transition-state theory on PBE0-D3(BJ) predicts that the gas-phase reaction FeCp2 + HF → FeCpF + CpH (remark: not checked against measurements; the products need a change of spin; the barrier from the reactants' complex may be much higher) has a log10 k_eff (s⁻¹) per molecule at 100 Pa co-reactant pressure and 200 °C of -12.1, a log10 k_eff (s⁻¹) per molecule at 100 Pa co-reactant pressure and 300 °C of -9.1 and a log10 k_eff (s⁻¹) per molecule at 100 Pa co-reactant pressure and 400 °C of -7.0.
harmonic transition-state theory on optB88-vdW//rev-vdW-DF2 predicts that the reaction SiH3OH* → SiH2OH* + H* on Ru(10-11) (remark: the same calculation in rev-vdW-DF2 missed its lab check on barriers; it probably has a faster way to split; no saddle, as the path falls straight to the products; a reactant or product has no intact minimum; further bonds break past the saddle) has a log10 of the reverse rate coefficient in s⁻¹ per surface site at 300 °C, for unit coverages of the reacting species of 6.4.
RPBE//rev-vdW-DF2 gives SiCl3* decomposition to SiCl2* + Cl* on the Si termination of C49-TiSi2(021) in the a < c < b cell setting (remark: not checked against measurements) a ΔE_r (each adsorbed species calculated separately) of -0.47 eV.
transition-state theory on optB88-vdW//r²SCAN+rVV10 gives the reaction C6H11* + H2O → C6H12O + H* at a full inhibitor layer of 3-hexyne (bound by hexyne + H* → C6H11*; 3.0 per nm²) on hydroxylated monoclinic ZrO2(-111), with 4.5 bridging OH per nm² (1.33 nm² cell, gas at 10 Pa) (remark: r2SCAN+rVV10 missed its lab check on layers' densities and losses; a higher saddle may lie on the way; with estimated vibrations) a log10 of the rate constant from the adsorbed state in s⁻¹ at 250 °C of -12.3.
r²SCAN gives heavily doped β-Ga2O3 (C2/m) in which Ge occupies 1.67% of the Ga positions (N_Ge = 6.3×10²⁰ cm⁻³) (periodic array of neutral dopants, site beside 4 O, at the undoped r2SCAN lattice, site symmetry m) (remark: not checked against measurements; another form is close in energy, and other methods may prefer it) a Δ(E_F − E_CBM) on switching on spin-orbit coupling for the pristine host in the rigid-band approximation (RBA) at the same n-type carrier density of 0.000 eV.
RPBE predicts that Zr_Al in B2 NiAl (remark: not checked against measurements) has a trace of the relaxation volume tensor of 10.6 Å3, a dE_f/dε for biaxial strain in the (001) plane, tension positive of -68 meV/% and a strain derivative of the defect formation energy under uniaxial tension along [100] of -21 meV/%.
LC-ωPBE-D3(BJ)/SMD//B3LYP-D4 with no outer waters and a literature proton hydration energy predicts that the acid dissociation [Ga(C5H7O2)(H2O)4]²⁺ ⇌ [Ga(C5H7O2)(OH)(H2O)3]⁺ + H⁺ in water (ligand, in any protonation state: acetylacetonate) (remark: the same calculation in ωB97M-V/SMD missed its lab check; the method's mean absolute error on like measurements is 4.1 log units) has a −log K_a at 25 °C of 1.1.
r²SCAN gives grain-boundary Pd in fcc Cu, S11 (113)[1-10] symmetric tilt boundary (areal solute density 1/0.85 nm⁻²) (remark: only its sign was checked against measurements) a Rice-Wang strengthening energy per solute atom (positive = strengthening, negative = embrittling), solute in its most stable site on either fracture surface of 0.01 eV and a change in work of separation per area, solute in the most favourable surface site on either side of the fracture of 0.00 J/m^2.
r²SCAN+rVV10 on rescaled rev-vdW-DF2 geometries gives inward diffusion of F at the stepped Mo(321) surface (1.8 F atoms/nm², from its most stable site up to 2.15 Å deep to that 2.15 to 4.3 Å deep) (remark: not checked against measurements; a host atom moved far off its site) a zero-point-exclusive overall barrier height of 0.74 eV.
B2GP-PLYP-D3(BJ)//ωB97X-D3(BJ) predicts that the gas-phase dissociation NiCl2(NCMe) → NiCl(NCMe) + Cl (NCMe: acetonitrile) (remark: not checked against measurements) has a BDE at 0 K of 2.39 eV.
ωB97M-V//r²SCAN+rVV10 predicts that an inhibitor layer of HCOOH (bound by HCOOH + OH* → CHO2* + H2O) on amorphous HfO2 with 6.7 OH per nm² (1.19 nm² cell) (remark: r2SCAN+rVV10 missed its lab check on layers' densities and losses; one patch of a glass that a learned potential made) has a differential reaction energy per molecule between coverages of 0 and 0.8 nm⁻² of -0.58 eV, a differential reaction energy per molecule between coverages of 0.8 and 1.7 nm⁻² of -0.56 eV, a differential reaction energy per molecule between coverages of 1.7 and 2.5 nm⁻² of -0.73 eV, a differential reaction energy per molecule between coverages of 2.5 and 3.3 nm⁻² of -0.33 eV, a differential reaction energy per molecule between coverages of 3.3 and 4.2 nm⁻² of -0.73 eV and a differential reaction energy per molecule between coverages of 4.2 and 5 nm⁻² of -0.17 eV.
HSE06 predicts that wurtzite GaN in which Zn replaces 12.5% of the cations and 4.17% of the N sites are left vacant for charge compensation (no applied stress, one SQS realization with cell contents Ga42Zn6N46) (remark: not checked against measurements) has a unit-cell dimension a of 3.207 angstrom and a c-axis lattice parameter of 5.210 angstrom.